RPBE gives orthorhombic Fe4O12SeTe (space group Cmmm, No. 65) a density of states N(E) averaged over approximately EF ± 0.4 eV of 0.438 states/eV per atom, a spin polarization near the Fermi level of -47.05 % and a highest spin moment of any atom of 1.136 μB.